Relaxed structures from a DFT study of an adlayer of atomic N on Al-terminated Ni2Al3(10-11)

They can include metastable forms and reference structures, such as a clean host or a free molecule. Learned potentials proposed many of the starting structures, and made any amorphous part.

A slab (Al60N8Ni30), relaxed in rev-vdW-DF2 with the first 50 atoms held:
98
Lattice="11.7163 0 0 -5.5533 10.3166 0 0 0 22.5" pbc="T T F"
Al 5.361 1.13 6
Al 1.908 3.193 6
Al -1.546 5.256 6
Al 6.716 7.32 6
Al 3.262 9.383 6
Al 2.685 0.572 6.107
Al 8.154 1.882 6.054
Al -0.769 2.635 6.107
Al 4.7 3.946 6.054
Al 7.493 4.698 6.107
Al 1.246 6.009 6.054
Al 4.039 6.762 6.107
Al -2.208 8.072 6.054
Al 0.585 8.825 6.107
Al 6.055 10.136 6.054
Ni 9.837 0.777 7.418
Ni 6.383 2.841 7.418
Ni 2.929 4.904 7.418
Ni -0.524 6.967 7.418
Ni -3.978 9.031 7.418
Ni 7.162 0.221 7.528
Ni 3.708 2.284 7.528
Ni 0.254 4.348 7.528
Ni -3.2 6.411 7.528
Ni 5.063 8.474 7.528
Al 2.598 0.427 8.839
Al -0.856 2.49 8.839
Al 7.407 4.553 8.839
Al 3.953 6.617 8.839
Al 0.499 8.68 8.839
Al 5.391 1.179 8.892
Al 8.184 1.932 8.946
Al 1.937 3.243 8.892
Al 4.73 3.995 8.946
Al -1.517 5.306 8.892
Al 1.276 6.059 8.946
Al 6.746 7.369 8.892
Al -2.178 8.122 8.946
Al 3.292 9.433 8.892
Al 6.085 10.185 8.946
Ni 7.074 0.074 10.257
Ni 3.62 2.138 10.257
Ni 0.166 4.201 10.257
Ni -3.287 6.264 10.257
Ni 4.975 8.328 10.257
Ni 0.945 1.582 10.366
Ni 9.207 3.645 10.366
Ni 5.753 5.708 10.366
Ni 2.299 7.771 10.366
Ni -1.155 9.835 10.366
Al 4.69 3.85 11.644
Al 2.663 0.438 11.706
Al 8.112 1.802 11.657
Al -0.83 2.584 11.728
Al 7.411 4.578 11.704
Al -1.523 5.399 11.723
Al 1.163 5.859 11.689
Al 3.978 6.611 11.682
Al -2.279 8.009 11.65
Al 0.458 8.701 11.704
Al 5.978 10.006 11.653
Al 5.433 1.215 11.82
Al 2.011 3.282 11.798
Al 6.756 7.39 11.82
Al 3.303 9.473 11.808
Ni 0.858 1.393 12.936
Ni 2.172 7.571 12.928
Ni 9.907 0.903 13.034
Ni 9.149 3.486 13.208
Ni 3.016 4.982 13.231
Ni 5.6 5.558 13.197
Ni -3.922 9.157 13.192
Ni 6.539 2.975 13.31
Ni -0.469 7.047 13.272
Ni -1.278 9.596 13.293
Al -1.131 5.023 14.32
Al 4.56 3.646 14.405
Al 7.635 4.93 14.424
Al 5.397 1.107 14.518
Al 8.105 1.604 14.536
Al 3.973 6.947 14.481
Al 6.574 7.486 14.541
Al -2.424 7.673 14.461
Al 0.745 8.823 14.514
Al 2.651 0.595 14.59
Al 1.305 5.905 14.619
Al 5.904 10.097 14.635
Al 1.912 3.125 14.665
Al -0.708 2.44 14.793
N 0.916 1.381 14.963
N 2.264 7.707 15.037
N 7.079 0.118 15.131
N 9.826 0.876 15.137
N 3.671 2.127 15.064
N 0.337 4.151 15.123
N 4.984 8.456 15.149
N 8.058 6.536 15.226
Al 3.294 9.457 15.209

A slab (Al60N8Ni30), relaxed in rev-vdW-DF2 with the first 50 atoms held:
98
Lattice="11.7163 0 0 -5.5533 10.3166 0 0 0 22.5" pbc="T T F"
Al 5.361 1.13 6
Al 1.908 3.193 6
Al -1.546 5.256 6
Al 6.716 7.32 6
Al 3.262 9.383 6
Al 2.685 0.572 6.107
Al 8.154 1.882 6.054
Al -0.769 2.635 6.107
Al 4.7 3.946 6.054
Al 7.493 4.698 6.107
Al 1.246 6.009 6.054
Al 4.039 6.762 6.107
Al -2.208 8.072 6.054
Al 0.585 8.825 6.107
Al 6.055 10.136 6.054
Ni 9.837 0.777 7.418
Ni 6.383 2.841 7.418
Ni 2.929 4.904 7.418
Ni -0.524 6.967 7.418
Ni -3.978 9.031 7.418
Ni 7.162 0.221 7.528
Ni 3.708 2.284 7.528
Ni 0.254 4.348 7.528
Ni -3.2 6.411 7.528
Ni 5.063 8.474 7.528
Al 2.598 0.427 8.839
Al -0.856 2.49 8.839
Al 7.407 4.553 8.839
Al 3.953 6.617 8.839
Al 0.499 8.68 8.839
Al 5.391 1.179 8.892
Al 8.184 1.932 8.946
Al 1.937 3.243 8.892
Al 4.73 3.995 8.946
Al -1.517 5.306 8.892
Al 1.276 6.059 8.946
Al 6.746 7.369 8.892
Al -2.178 8.122 8.946
Al 3.292 9.433 8.892
Al 6.085 10.185 8.946
Ni 7.074 0.074 10.257
Ni 3.62 2.138 10.257
Ni 0.166 4.201 10.257
Ni -3.287 6.264 10.257
Ni 4.975 8.328 10.257
Ni 0.945 1.582 10.366
Ni 9.207 3.645 10.366
Ni 5.753 5.708 10.366
Ni 2.299 7.771 10.366
Ni -1.155 9.835 10.366
Al 4.634 3.86 11.643
Al 6.015 10.053 11.646
Al 2.573 0.484 11.696
Al 8.068 1.751 11.665
Al -0.813 2.477 11.71
Al 7.427 4.623 11.71
Al 1.224 5.939 11.662
Al 3.954 6.64 11.699
Al -2.288 7.935 11.672
Al 0.542 8.689 11.715
Al 3.351 9.466 11.746
Al 5.397 1.222 11.795
Al 1.956 3.294 11.817
Al -1.451 5.346 11.813
Al 6.758 7.418 11.787
Ni 9.104 3.448 12.94
Ni -1.286 9.649 12.927
Ni 6.421 2.953 13.03
Ni 5.68 5.511 13.128
Ni -3.909 9.148 13.183
Ni 9.889 0.876 13.265
Ni 0.804 1.358 13.284
Ni 3.057 5.059 13.303
Ni -0.46 7.065 13.254
Ni 2.173 7.653 13.291
Al 1.07 5.715 14.417
Al 4.178 6.976 14.432
Al 2.944 9.661 14.375
Al 5.827 9.743 14.448
Al 2.784 0.574 14.528
Al 1.92 3.186 14.511
Al 4.621 3.722 14.545
Al 6.913 7.208 14.501
Al -0.831 2.715 14.569
Al -2.266 7.962 14.565
Al 0.42 8.989 14.561
Al 7.957 1.926 14.683
Al 7.493 4.589 14.732
Al -1.613 5.251 14.709
N 9.14 3.515 14.965
N -1.263 9.79 15.033
N 6.999 0.25 15.109
Al 5.326 1.244 15.119
N 3.585 2.211 15.101
N 6.334 2.99 15.124
N 0.197 4.207 15.086
N -3.223 6.275 15.123
N 5.404 8.115 15.201

A slab (Al60N10Ni30), relaxed in rev-vdW-DF2 with the first 50 atoms held:
100
Lattice="11.7163 0 0 -5.5533 10.3166 0 0 0 22.5" pbc="T T F"
Al 5.361 1.13 6
Al 1.908 3.193 6
Al -1.546 5.256 6
Al 6.716 7.32 6
Al 3.262 9.383 6
Al 2.685 0.572 6.107
Al 8.154 1.882 6.054
Al -0.769 2.635 6.107
Al 4.7 3.946 6.054
Al 7.493 4.698 6.107
Al 1.246 6.009 6.054
Al 4.039 6.762 6.107
Al -2.208 8.072 6.054
Al 0.585 8.825 6.107
Al 6.055 10.136 6.054
Ni 9.837 0.777 7.418
Ni 6.383 2.841 7.418
Ni 2.929 4.904 7.418
Ni -0.524 6.967 7.418
Ni -3.978 9.031 7.418
Ni 7.162 0.221 7.528
Ni 3.708 2.284 7.528
Ni 0.254 4.348 7.528
Ni -3.2 6.411 7.528
Ni 5.063 8.474 7.528
Al 2.598 0.427 8.839
Al -0.856 2.49 8.839
Al 7.407 4.553 8.839
Al 3.953 6.617 8.839
Al 0.499 8.68 8.839
Al 5.391 1.179 8.892
Al 8.184 1.932 8.946
Al 1.937 3.243 8.892
Al 4.73 3.995 8.946
Al -1.517 5.306 8.892
Al 1.276 6.059 8.946
Al 6.746 7.369 8.892
Al -2.178 8.122 8.946
Al 3.292 9.433 8.892
Al 6.085 10.185 8.946
Ni 7.074 0.074 10.257
Ni 3.62 2.138 10.257
Ni 0.166 4.201 10.257
Ni -3.287 6.264 10.257
Ni 4.975 8.328 10.257
Ni 0.945 1.582 10.366
Ni 9.207 3.645 10.366
Ni 5.753 5.708 10.366
Ni 2.299 7.771 10.366
Ni -1.155 9.835 10.366
Al 2.583 0.477 11.712
Al 8.064 1.759 11.676
Al -0.826 2.451 11.717
Al 4.628 3.868 11.652
Al 7.421 4.619 11.714
Al 1.192 5.888 11.679
Al 3.993 6.644 11.711
Al -2.277 7.952 11.671
Al 0.514 8.709 11.672
Al 6.031 10.049 11.662
Al 5.395 1.239 11.781
Al 1.959 3.272 11.829
Al -1.483 5.336 11.794
Al 6.781 7.421 11.781
Al 3.356 9.495 11.755
Ni 6.418 2.948 13.05
Ni 9.104 3.435 12.96
Ni 2.194 7.628 12.963
Ni -1.245 9.669 12.983
Ni 5.686 5.521 13.131
Ni -0.477 7.074 13.057
Ni -3.874 9.137 13.217
Ni 9.858 0.842 13.32
Ni 0.793 1.367 13.323
Ni 3.06 5.095 13.326
Al 5.795 9.679 14.446
Al -0.774 2.825 14.535
Al 1.917 3.292 14.528
Al 6.931 7.193 14.51
Al 2.89 9.654 14.531
Al 2.783 0.602 14.563
Al 4.64 3.76 14.588
Al 7.578 4.628 14.698
Al 1.134 5.995 14.662
Al 3.968 6.963 14.652
Al -2.187 7.955 14.71
Al 7.97 1.95 14.758
Al 5.328 1.23 14.999
N 9.214 3.577 14.997
N 2.263 7.882 14.965
Al 0.454 8.794 14.96
N -1.255 9.774 15.022
N 3.598 2.239 15.088
N 6.376 3.053 15.111
N 0.264 4.312 15.125
Al -1.492 5.347 15.104
N -0.475 7.044 15.104
N 6.957 0.279 15.156
N -3.207 6.298 15.188
N 5.381 8.028 15.167

A slab (Al60N10Ni30), relaxed in rev-vdW-DF2 with the first 50 atoms held:
100
Lattice="11.7163 0 0 -5.5533 10.3166 0 0 0 22.5" pbc="T T F"
Al 5.361 1.13 6
Al 1.908 3.193 6
Al -1.546 5.256 6
Al 6.716 7.32 6
Al 3.262 9.383 6
Al 2.685 0.572 6.107
Al 8.154 1.882 6.054
Al -0.769 2.635 6.107
Al 4.7 3.946 6.054
Al 7.493 4.698 6.107
Al 1.246 6.009 6.054
Al 4.039 6.762 6.107
Al -2.208 8.072 6.054
Al 0.585 8.825 6.107
Al 6.055 10.136 6.054
Ni 9.837 0.777 7.418
Ni 6.383 2.841 7.418
Ni 2.929 4.904 7.418
Ni -0.524 6.967 7.418
Ni -3.978 9.031 7.418
Ni 7.162 0.221 7.528
Ni 3.708 2.284 7.528
Ni 0.254 4.348 7.528
Ni -3.2 6.411 7.528
Ni 5.063 8.474 7.528
Al 2.598 0.427 8.839
Al -0.856 2.49 8.839
Al 7.407 4.553 8.839
Al 3.953 6.617 8.839
Al 0.499 8.68 8.839
Al 5.391 1.179 8.892
Al 8.184 1.932 8.946
Al 1.937 3.243 8.892
Al 4.73 3.995 8.946
Al -1.517 5.306 8.892
Al 1.276 6.059 8.946
Al 6.746 7.369 8.892
Al -2.178 8.122 8.946
Al 3.292 9.433 8.892
Al 6.085 10.185 8.946
Ni 7.074 0.074 10.257
Ni 3.62 2.138 10.257
Ni 0.166 4.201 10.257
Ni -3.287 6.264 10.257
Ni 4.975 8.328 10.257
Ni 0.945 1.582 10.366
Ni 9.207 3.645 10.366
Ni 5.753 5.708 10.366
Ni 2.299 7.771 10.366
Ni -1.155 9.835 10.366
Al 1.218 5.884 11.645
Al 6.029 10.039 11.647
Al 2.608 0.472 11.711
Al 8.051 1.761 11.703
Al -0.832 2.472 11.705
Al 4.612 3.88 11.686
Al 7.413 4.619 11.701
Al 3.977 6.662 11.739
Al -2.272 7.94 11.665
Al 0.518 8.698 11.658
Al 5.393 1.246 11.813
Al 1.963 3.265 11.841
Al -1.492 5.315 11.794
Al 6.786 7.418 11.791
Al 3.344 9.493 11.777
Ni 9.064 3.446 12.994
Ni -0.46 7.029 13.023
Ni 2.15 7.618 12.997
Ni -1.208 9.634 12.993
Ni 6.403 2.978 13.104
Ni 5.686 5.609 13.09
Ni 9.897 0.865 13.237
Ni 0.821 1.348 13.249
Ni -3.871 9.146 13.21
Ni 3.081 5.096 13.413
Al 5.745 9.74 14.432
Al -0.847 2.708 14.525
Al 1.94 3.12 14.539
Al 7.639 4.875 14.523
Al 1.021 5.636 14.468
Al 6.921 7.323 14.544
Al 2.763 0.475 14.56
Al 4.578 3.713 14.649
Al -2.15 7.894 14.629
Al 2.809 10.024 14.614
Al 3.879 7.146 14.678
Al 5.279 0.988 14.871
N 2.326 8.256 14.929
Al 0.467 8.461 14.952
N -1.117 9.571 15.046
N 3.661 2.077 15.085
Al 7.776 2.37 15.099
N 6.371 3.613 15.119
N 9.211 3.627 15.054
N -0.407 6.808 15.101
N 0.256 4.071 15.163
N -3.173 6.388 15.214
N 5.372 8.101 15.193
Al -1.51 5.265 15.258
N 7.035 0.724 15.374

A slab (Al60N10Ni30), relaxed in rev-vdW-DF2 with the first 50 atoms held:
100
Lattice="11.7163 0 0 -5.5533 10.3166 0 0 0 22.5" pbc="T T F"
Al 5.361 1.13 6
Al 1.908 3.193 6
Al -1.546 5.256 6
Al 6.716 7.32 6
Al 3.262 9.383 6
Al 2.685 0.572 6.107
Al 8.154 1.882 6.054
Al -0.769 2.635 6.107
Al 4.7 3.946 6.054
Al 7.493 4.698 6.107
Al 1.246 6.009 6.054
Al 4.039 6.762 6.107
Al -2.208 8.072 6.054
Al 0.585 8.825 6.107
Al 6.055 10.136 6.054
Ni 9.837 0.777 7.418
Ni 6.383 2.841 7.418
Ni 2.929 4.904 7.418
Ni -0.524 6.967 7.418
Ni -3.978 9.031 7.418
Ni 7.162 0.221 7.528
Ni 3.708 2.284 7.528
Ni 0.254 4.348 7.528
Ni -3.2 6.411 7.528
Ni 5.063 8.474 7.528
Al 2.598 0.427 8.839
Al -0.856 2.49 8.839
Al 7.407 4.553 8.839
Al 3.953 6.617 8.839
Al 0.499 8.68 8.839
Al 5.391 1.179 8.892
Al 8.184 1.932 8.946
Al 1.937 3.243 8.892
Al 4.73 3.995 8.946
Al -1.517 5.306 8.892
Al 1.276 6.059 8.946
Al 6.746 7.369 8.892
Al -2.178 8.122 8.946
Al 3.292 9.433 8.892
Al 6.085 10.185 8.946
Ni 7.074 0.074 10.257
Ni 3.62 2.138 10.257
Ni 0.166 4.201 10.257
Ni -3.287 6.264 10.257
Ni 4.975 8.328 10.257
Ni 0.945 1.582 10.366
Ni 9.207 3.645 10.366
Ni 5.753 5.708 10.366
Ni 2.299 7.771 10.366
Ni -1.155 9.835 10.366
Al 8.087 1.758 11.64
Al 2.606 0.441 11.699
Al -0.812 2.518 11.708
Al 4.656 3.847 11.662
Al 7.405 4.624 11.71
Al 1.178 5.87 11.684
Al 4.003 6.627 11.687
Al -2.263 8.01 11.692
Al 0.512 8.751 11.724
Al 6.003 10.045 11.68
Al 5.401 1.23 11.751
Al 1.968 3.276 11.786
Al -1.495 5.365 11.786
Al 6.78 7.427 11.812
Al 3.331 9.466 11.786
Ni 6.465 2.933 13.039
Ni 9.107 3.461 12.959
Ni 2.21 7.581 12.954
Ni 9.857 0.87 13.087
Ni -0.469 7.092 13.056
Ni 0.806 1.43 13.154
Ni 3.016 5.021 13.204
Ni 5.608 5.47 13.265
Ni -1.187 9.714 13.264
Ni -3.84 9.213 13.368
Al 2.849 0.86 14.43
Al 5.805 0.984 14.466
Al 1.739 3.365 14.506
Al 6.749 7.292 14.507
Al 7.538 4.581 14.646
Al 4.022 6.838 14.551
Al -2.281 7.77 14.586
Al 5.895 9.989 14.6
Al -0.855 2.64 14.684
Al 4.681 3.592 14.672
Al 1.093 5.97 14.703
Al 0.693 8.66 14.744
Al 8.227 1.812 15.018
N 9.175 3.576 14.974
N 2.303 7.599 14.992
Al 3.35 9.396 14.962
N 7.258 0.017 15.133
N 9.967 0.86 15.149
N 6.434 2.768 15.084
Al -1.533 5.274 15.084
N -3.329 6.256 15.121
N -0.532 7.057 15.127
N 5.064 8.34 15.066
N 3.28 2.498 15.169
N 0.164 4.282 15.172

A slab (Al60N10Ni30), relaxed in rev-vdW-DF2 with the first 50 atoms held:
100
Lattice="11.7163 0 0 -5.5533 10.3166 0 0 0 22.5" pbc="T T F"
Al 5.361 1.13 6
Al 1.908 3.193 6
Al -1.546 5.256 6
Al 6.716 7.32 6
Al 3.262 9.383 6
Al 2.685 0.572 6.107
Al 8.154 1.882 6.054
Al -0.769 2.635 6.107
Al 4.7 3.946 6.054
Al 7.493 4.698 6.107
Al 1.246 6.009 6.054
Al 4.039 6.762 6.107
Al -2.208 8.072 6.054
Al 0.585 8.825 6.107
Al 6.055 10.136 6.054
Ni 9.837 0.777 7.418
Ni 6.383 2.841 7.418
Ni 2.929 4.904 7.418
Ni -0.524 6.967 7.418
Ni -3.978 9.031 7.418
Ni 7.162 0.221 7.528
Ni 3.708 2.284 7.528
Ni 0.254 4.348 7.528
Ni -3.2 6.411 7.528
Ni 5.063 8.474 7.528
Al 2.598 0.427 8.839
Al -0.856 2.49 8.839
Al 7.407 4.553 8.839
Al 3.953 6.617 8.839
Al 0.499 8.68 8.839
Al 5.391 1.179 8.892
Al 8.184 1.932 8.946
Al 1.937 3.243 8.892
Al 4.73 3.995 8.946
Al -1.517 5.306 8.892
Al 1.276 6.059 8.946
Al 6.746 7.369 8.892
Al -2.178 8.122 8.946
Al 3.292 9.433 8.892
Al 6.085 10.185 8.946
Ni 7.074 0.074 10.257
Ni 3.62 2.138 10.257
Ni 0.166 4.201 10.257
Ni -3.287 6.264 10.257
Ni 4.975 8.328 10.257
Ni 0.945 1.582 10.366
Ni 9.207 3.645 10.366
Ni 5.753 5.708 10.366
Ni 2.299 7.771 10.366
Ni -1.155 9.835 10.366
Al 4.615 3.869 11.623
Al 2.563 0.46 11.703
Al 8.049 1.785 11.662
Al -0.832 2.471 11.745
Al 7.423 4.587 11.678
Al 1.21 5.873 11.682
Al 4.032 6.695 11.728
Al -2.261 7.934 11.683
Al 0.514 8.703 11.683
Al 5.997 10.061 11.68
Al 5.389 1.236 11.78
Al 1.945 3.251 11.846
Al -1.469 5.342 11.791
Al 6.779 7.431 11.76
Al 3.338 9.506 11.783
Ni 6.35 2.974 13.048
Ni 9.085 3.451 12.984
Ni 2.193 7.611 12.973
Ni -1.27 9.675 12.954
Ni 3.101 5.039 13.094
Ni 5.734 5.504 13.129
Ni -0.454 7.063 13.12
Ni -3.911 9.111 13.236
Ni 0.773 1.365 13.333
Ni 9.816 0.888 13.4
Al 2.761 0.686 14.501
Al 7.822 1.72 14.527
Al 6.826 7.228 14.511
Al 5.741 9.713 14.465
Al -0.827 2.875 14.569
Al 2.025 3.347 14.605
Al 2.925 9.525 14.569
Al 7.474 4.505 14.688
Al -2.191 8.17 14.748
Al 4.634 3.843 14.773
Al -1.102 5.412 14.804
Al 3.976 6.855 14.76
N 9.31 4.115 14.915
Al 1.453 5.997 14.883
Al 0.423 8.788 14.893
Al 5.287 1.218 14.966
N 2.233 7.793 14.985
N -1.298 9.863 14.997
N 6.91 0.153 15.074
N 3.605 2.272 15.054
N 6.378 2.949 15.143
N 0.433 4.325 15.054
N 3.21 5.117 15.162
N -0.586 7.146 15.211
N 5.294 8.072 15.203

A slab (Al60N13Ni30), relaxed in rev-vdW-DF2 with the first 50 atoms held:
103
Lattice="11.7163 0 0 -5.5533 10.3166 0 0 0 22.5" pbc="T T F"
Al 5.361 1.13 6
Al 1.908 3.193 6
Al -1.546 5.256 6
Al 6.716 7.32 6
Al 3.262 9.383 6
Al 2.685 0.572 6.107
Al 8.154 1.882 6.054
Al -0.769 2.635 6.107
Al 4.7 3.946 6.054
Al 7.493 4.698 6.107
Al 1.246 6.009 6.054
Al 4.039 6.762 6.107
Al -2.208 8.072 6.054
Al 0.585 8.825 6.107
Al 6.055 10.136 6.054
Ni 9.837 0.777 7.418
Ni 6.383 2.841 7.418
Ni 2.929 4.904 7.418
Ni -0.524 6.967 7.418
Ni -3.978 9.031 7.418
Ni 7.162 0.221 7.528
Ni 3.708 2.284 7.528
Ni 0.254 4.348 7.528
Ni -3.2 6.411 7.528
Ni 5.063 8.474 7.528
Al 2.598 0.427 8.839
Al -0.856 2.49 8.839
Al 7.407 4.553 8.839
Al 3.953 6.617 8.839
Al 0.499 8.68 8.839
Al 5.391 1.179 8.892
Al 8.184 1.932 8.946
Al 1.937 3.243 8.892
Al 4.73 3.995 8.946
Al -1.517 5.306 8.892
Al 1.276 6.059 8.946
Al 6.746 7.369 8.892
Al -2.178 8.122 8.946
Al 3.292 9.433 8.892
Al 6.085 10.185 8.946
Ni 7.074 0.074 10.257
Ni 3.62 2.138 10.257
Ni 0.166 4.201 10.257
Ni -3.287 6.264 10.257
Ni 4.975 8.328 10.257
Ni 0.945 1.582 10.366
Ni 9.207 3.645 10.366
Ni 5.753 5.708 10.366
Ni 2.299 7.771 10.366
Ni -1.155 9.835 10.366
Al 5.91 10.008 11.619
Al 2.699 0.475 11.724
Al 8.078 1.793 11.729
Al -0.844 2.512 11.74
Al 4.575 3.883 11.674
Al 7.42 4.595 11.665
Al 1.274 5.85 11.688
Al -2.226 7.961 11.657
Al 0.5 8.657 11.687
Al 5.428 1.26 11.772
Al -1.494 5.319 11.792
Al 3.976 6.722 11.764
Al 6.806 7.449 11.758
Al 3.281 9.508 11.791
Al 1.955 3.241 11.902
Ni 0.825 1.251 12.949
Ni 5.691 5.632 12.975
Ni 9.897 0.839 13.125
Ni 6.353 3.074 13.144
Ni 9.081 3.523 13.065
Ni -0.426 6.9 13.146
Ni 2.164 7.694 13.059
Ni -1.139 9.639 13.104
Ni 3.057 5.043 13.226
Ni -3.942 9.238 13.216
Al 5.452 1.218 14.439
Al 7.478 4.934 14.443
Al 6.718 7.324 14.441
Al -2.359 7.886 14.351
Al 1.89 2.353 14.677
N 1.323 0.386 14.804
Al -1.011 2.518 14.889
Al 2.821 10.121 14.901
Al 4.429 3.822 15.011
Al -1.71 5.399 15.004
Al 3.787 7.125 14.984
N 2.295 8.316 14.988
Al 5.804 9.854 14.974
Al 3.148 0.201 15.092
N 9.197 3.685 15.115
Al 1.289 5.071 15.088
N -3.29 6.443 15.078
Al 0.42 8.141 15.093
N 9.997 0.775 15.163
N 3.733 2.005 15.153
N 6.275 3.74 15.243
N -0.099 6.326 15.196
N -1.184 9.153 15.231
N 3.203 5.29 15.253
N 5.334 8.115 15.336
N 6.995 0.875 15.389
Al 7.681 2.542 15.385
N 0.562 3.403 15.356

A slab (Al60N13Ni30), relaxed in rev-vdW-DF2 with the first 50 atoms held:
103
Lattice="11.7163 0 0 -5.5533 10.3166 0 0 0 22.5" pbc="T T F"
Al 5.361 1.13 6
Al 1.908 3.193 6
Al -1.546 5.256 6
Al 6.716 7.32 6
Al 3.262 9.383 6
Al 2.685 0.572 6.107
Al 8.154 1.882 6.054
Al -0.769 2.635 6.107
Al 4.7 3.946 6.054
Al 7.493 4.698 6.107
Al 1.246 6.009 6.054
Al 4.039 6.762 6.107
Al -2.208 8.072 6.054
Al 0.585 8.825 6.107
Al 6.055 10.136 6.054
Ni 9.837 0.777 7.418
Ni 6.383 2.841 7.418
Ni 2.929 4.904 7.418
Ni -0.524 6.967 7.418
Ni -3.978 9.031 7.418
Ni 7.162 0.221 7.528
Ni 3.708 2.284 7.528
Ni 0.254 4.348 7.528
Ni -3.2 6.411 7.528
Ni 5.063 8.474 7.528
Al 2.598 0.427 8.839
Al -0.856 2.49 8.839
Al 7.407 4.553 8.839
Al 3.953 6.617 8.839
Al 0.499 8.68 8.839
Al 5.391 1.179 8.892
Al 8.184 1.932 8.946
Al 1.937 3.243 8.892
Al 4.73 3.995 8.946
Al -1.517 5.306 8.892
Al 1.276 6.059 8.946
Al 6.746 7.369 8.892
Al -2.178 8.122 8.946
Al 3.292 9.433 8.892
Al 6.085 10.185 8.946
Ni 7.074 0.074 10.257
Ni 3.62 2.138 10.257
Ni 0.166 4.201 10.257
Ni -3.287 6.264 10.257
Ni 4.975 8.328 10.257
Ni 0.945 1.582 10.366
Ni 9.207 3.645 10.366
Ni 5.753 5.708 10.366
Ni 2.299 7.771 10.366
Ni -1.155 9.835 10.366
Al 2.62 0.52 11.75
Al 8.084 1.759 11.7
Al -0.86 2.446 11.696
Al 4.592 3.842 11.668
Al 7.397 4.556 11.656
Al 1.186 5.907 11.669
Al 3.981 6.685 11.701
Al -2.254 7.955 11.654
Al 0.511 8.676 11.674
Al 6.015 10.043 11.696
Al 5.424 1.25 11.755
Al 1.928 3.276 11.821
Al -1.476 5.343 11.761
Al 6.784 7.427 11.789
Al 3.348 9.482 11.792
Ni 9.09 3.503 12.964
Ni 5.661 5.529 12.979
Ni -1.216 9.668 13.01
Ni 6.426 2.943 13.111
Ni 2.989 5.047 13.064
Ni -0.492 7.031 13.095
Ni 2.2 7.644 13.053
Ni -3.84 9.124 13.081
Ni 9.91 0.837 13.29
Ni 0.811 1.411 13.258
Al -0.718 2.888 14.476
Al 1.98 3.401 14.637
Al 6.158 9.847 14.607
Al 2.806 0.491 14.738
Al 5.193 1.517 14.664
Al 4.112 6.64 14.732
Al 7.442 4.694 14.765
Al -2.366 7.883 14.759
Al 0.366 8.613 14.824
Al 3.435 9.169 14.829
Al 8.115 2.156 14.922
Al 1.246 6.018 14.928
Al 6.753 7.276 14.932
N 9.238 3.676 14.974
Al 4.625 4.001 15.016
Al -1.536 5.366 14.96
N 5.736 5.607 14.992
N -0.799 10.061 14.954
N 8.918 0.598 15.09
N 3.512 2.311 15.087
N 0.276 4.361 15.062
N 2.995 5.109 15.112
N -3.316 6.299 15.079
N 2.098 7.871 15.063
N 5.101 8.304 15.083
N 6.393 2.912 15.198
N -0.625 7.047 15.153
N -3.781 9.154 15.174

A slab (Al60N13Ni30), relaxed in rev-vdW-DF2 with the first 50 atoms held:
103
Lattice="11.7163 0 0 -5.5533 10.3166 0 0 0 22.5" pbc="T T F"
Al 5.361 1.13 6
Al 1.908 3.193 6
Al -1.546 5.256 6
Al 6.716 7.32 6
Al 3.262 9.383 6
Al 2.685 0.572 6.107
Al 8.154 1.882 6.054
Al -0.769 2.635 6.107
Al 4.7 3.946 6.054
Al 7.493 4.698 6.107
Al 1.246 6.009 6.054
Al 4.039 6.762 6.107
Al -2.208 8.072 6.054
Al 0.585 8.825 6.107
Al 6.055 10.136 6.054
Ni 9.837 0.777 7.418
Ni 6.383 2.841 7.418
Ni 2.929 4.904 7.418
Ni -0.524 6.967 7.418
Ni -3.978 9.031 7.418
Ni 7.162 0.221 7.528
Ni 3.708 2.284 7.528
Ni 0.254 4.348 7.528
Ni -3.2 6.411 7.528
Ni 5.063 8.474 7.528
Al 2.598 0.427 8.839
Al -0.856 2.49 8.839
Al 7.407 4.553 8.839
Al 3.953 6.617 8.839
Al 0.499 8.68 8.839
Al 5.391 1.179 8.892
Al 8.184 1.932 8.946
Al 1.937 3.243 8.892
Al 4.73 3.995 8.946
Al -1.517 5.306 8.892
Al 1.276 6.059 8.946
Al 6.746 7.369 8.892
Al -2.178 8.122 8.946
Al 3.292 9.433 8.892
Al 6.085 10.185 8.946
Ni 7.074 0.074 10.257
Ni 3.62 2.138 10.257
Ni 0.166 4.201 10.257
Ni -3.287 6.264 10.257
Ni 4.975 8.328 10.257
Ni 0.945 1.582 10.366
Ni 9.207 3.645 10.366
Ni 5.753 5.708 10.366
Ni 2.299 7.771 10.366
Ni -1.155 9.835 10.366
Al 5.908 9.991 11.635
Al 2.687 0.487 11.728
Al 8.052 1.804 11.693
Al -0.839 2.502 11.706
Al 4.562 3.891 11.659
Al 7.423 4.614 11.653
Al 1.257 5.865 11.674
Al -2.244 7.976 11.658
Al 0.493 8.666 11.687
Al 5.421 1.262 11.762
Al -1.487 5.353 11.775
Al 4.025 6.722 11.812
Al 6.788 7.413 11.796
Al 3.282 9.502 11.792
Al 1.945 3.253 11.89
Ni 0.787 1.27 12.957
Ni 9.111 3.531 12.976
Ni 9.844 0.876 13.115
Ni 6.41 3.042 13.101
Ni 5.7 5.506 13.126
Ni 2.151 7.679 13.056
Ni -1.157 9.662 13.102
Ni 3 5.072 13.213
Ni -0.433 6.924 13.161
Ni -3.955 9.248 13.212
Al -2.38 7.919 14.346
Al 5.438 1.293 14.445
Al 7.655 4.869 14.487
Al 6.714 7.347 14.473
Al 1.873 2.416 14.636
N 1.255 0.445 14.804
Al -0.902 2.605 14.754
N 6.079 4.035 14.805
Al 8.206 2.192 14.861
Al 2.771 10.023 14.858
Al 5.7 9.953 14.867
Al 3.095 0.235 15.044
N 9.259 3.774 15.048
Al 4.281 3.871 14.988
Al 3.763 7.143 14.97
N 2.246 8.277 15.009
N 3.706 2.042 15.14
Al 1.275 5.148 15.127
Al -1.671 5.481 15.057
N -3.297 6.471 15.112
Al 0.377 8.198 15.101
N 9.852 0.928 15.168
N -1.218 9.207 15.226
N 7.002 0.9 15.297
N 3.149 5.35 15.275
N -0.099 6.395 15.255
N 5.283 8.193 15.275
N 0.59 3.474 15.378
